transition state of the gas-phase ligand exchange Ru(CH2CHCH2)2(cod) + SiH2Cl2 → Ru(CH2CHCH2)(cod)Cl + SiH2ClCH2CHCH2, singlet path; cod: 1,5-cyclooctadiene | ωB97X-D3(BJ) | breaking Ru–C bond length 2.31 Å | Mayer bond order of the breaking Ru–C bond 0.71 | breaking Si–Cl bond length 2.15 Å | Mayer bond order of the breaking Si–Cl bond 0.85 | Ru···Cl separation in the nascent bond 2.53 Å | Mayer bond order (MBO) of the Ru–Cl bond being formed 0.44
reaction Pt(CH3)3(Cp)* → Pt(cyclo[CCHCHCHCH])(CH3)3* + H* on Si-terminated PtSi(011) (axes b < a < c) precovered with 3.8 N(CH3)2 per nm², periodic surface cell of 1.58 square nanometres | optB88-vdW//rev-vdW-DF2 (remark: the same calculation in rev-vdW-DF2 missed its lab check on clean surfaces' barriers; it binds differently on the clean surface) | change in apparent activation energy relative to the clean surface, both measured from the gas phase 0.55 eV
diffusion of the pair of substitutional Mo and a vacancy on Al sites along the Σ5 (310)[001] symmetric tilt grain boundary in L12 Al3Sc | RPBE (remark: not checked against measurements) | segregation energy of the defect from the Al<sub>3</sub>Sc lattice interior (negative = trapped at the boundary) -2.29 eV
an O vacancy near the interface of SiO2 on Ge(001), 0.5 Å into the amorphous SiO2 from interface 1, total charge 0, reaction: Si-Ge + H2 → Si-H + H-Ge | r²SCAN+rVV10 + transition-state theory with a kT/h prefactor (remark: one path at one site in one model; an end point may not be fully relaxed; may include a change elsewhere in the stack; more than one step, with one saddle converged; not checked against measurements) | log10(k<sub>rev</sub>/s⁻¹) with zero-point energy correction at 125 °C -6.9 | log10(k<sub>rev</sub>/s⁻¹) with zero-point energy correction at 400 °C 1.4
β-Si3N4(0001) with 6.0 NH2 and 6.0 NH per nm², band of the symmetric Hf-N stretch of NH2 bonded to Hf (one mode per cell) at the reacting site after the step N-Hf(NH2)(NEtMe)2* + NH3 → N-Hf(NH2)2(NEtMe)* + HNEtMe (earlier: Hf(NEtMe)4 binds at N-H and loses NEtMe as HNEtMe, then NH3 replaces the grafted group's NEtMe with NH2, releasing HNEtMe), 1.5 nm² cell | rev-vdW-DF2 (remark: the product may have lower forms) | average length of the stretching bonds 2.058 Å
amorphous indium zinc oxide with an atomic In:Zn ratio of 5:1, O atom (neighbours Zn at 1.97 Å (which has 4 O), In at 2.12 Å (6 O), In at 2.21 Å (6 O), In at 2.29 Å (3 O); 3.16 Å from the defect) at an O vacancy (charge 0; the missing O was bonded to 3 In; nearest metals In at 1.6 Å, In at 1.9 Å, In at 2.1 Å, In at 3.6 Å and In at 3.6 Å) | HSE06 ΔSCF on r²SCAN geometries (remark: not checked against measurements; a learned potential made the glass) | O 1s core-level shift (CLS) from the mean O binding energy in the pristine film 0.58 eV
reaction MoH2Cp2(g) + 14 H2(g) → Mo(s) + 10 CH4(g) | RPBE//rev-vdW-DF2 (remark: this method missed its lab check, putting depositions too far uphill) | ΔE<sub>elec</sub> of reaction -13.12 eV | Δ<sub>r</sub>G at 200 °C, p<sub>i</sub> = 1 bar for every gas -8.61 eV | Δ<sub>r</sub>G at 300 °C, p<sub>i</sub> = 1 bar for every gas -8.15 eV | Δ<sub>r</sub>G at 400 °C, p<sub>i</sub> = 1 bar for every gas -7.63 eV
ligand redistribution IrCl(CO)<sub>3</sub>(g) + SiH(CH<sub>3</sub>)<sub>3</sub>(g) → IrH(CO)<sub>3</sub>(g) + SiCl(CH<sub>3</sub>)<sub>3</sub>(g) | PBE0-D3(BJ)//ωB97X-D3(BJ) (remark: not checked against measurements) | enthalpy of the singlet transition state for step 2 of 2 relative to the separated reactants at 298 K 24.2 kJ/mol
gas-phase ligand exchange Ir(acac)(CO)<sub>2</sub> + Al(CH<sub>3</sub>)<sub>2</sub>Cl → IrCl(CO)<sub>2</sub> + Al(acac)(CH<sub>3</sub>)<sub>2</sub>, acac: acetylacetonate | ωB97M-V//ωB97X-D3(BJ) (remark: not checked against measurements) | ΔG of reaction at 100 °C and 1 bar -9.3 kJ/mol | ΔG of reaction at 200 °C and 1 bar -10.4 kJ/mol | ΔG of reaction at 300 °C and 1 bar -11.6 kJ/mol | ΔG of reaction at 400 °C and 1 bar -12.9 kJ/mol
ligand redistribution TaH<sub>2</sub>(CH<sub>3</sub>)Cl<sub>2</sub>(g) + SiH<sub>4</sub>(g) → TaH<sub>3</sub>Cl<sub>2</sub>(g) + SiH<sub>3</sub>CH<sub>3</sub>(g) | ωB97X-D3(BJ) | distance between the newly bonded Ta and H atoms in the first product 1.73 Å | Mayer bond order (MBO) of the newly formed Ta–H bond in the first product 0.95 | Hirshfeld charge of Ta in the first product 0.52 e | Si-C distance (new bond, second product) 1.87 Å | MBO(Si–C) for the new bond in the second product 1.10 | Hirshfeld charge on Si in the second product 0.31 e
bare Si0.5Ge0.5(100), with buckled dimers (p(2×2)), Hf atom (bonded to 4 Cl, and to 2 Ge of the surface) of intact adsorbed HfCl4, coverage 0.82 per nm² | r²SCAN on r²SCAN+rVV10 geometries (remark: one random arrangement of the alloy; less sure, as electrons probably drifted into a level that the hole pulls down) | final-state partial charge on Hf from Bader analysis, including the charge of the core hole 2.02 e | number of electrons gained by the adsorbate on core-hole formation from Bader analysis, which overestimates the charge transfer 0.70
amorphous SiO<sub>2</sub> surface model (OH coverage = 4.1 nm⁻²), band of the O-H stretch of weakly hydrogen-bonded OH bonded to Si (2 modes per cell) at the reacting site before the step O-H* + O-MoOCl3* → (O)2MoOCl2* + HCl (earlier: MoOCl4 binds at O-H and loses Cl as HCl), slab model with a cell area of 1.5 nm² | rev-vdW-DF2 (remark: such values missed their lab check in r2SCAN+rVV10; one small patch, and a learned potential made the glass) | intensity-weighted harmonic frequency ΣI_iω_i/ΣI_i 3606 cm-1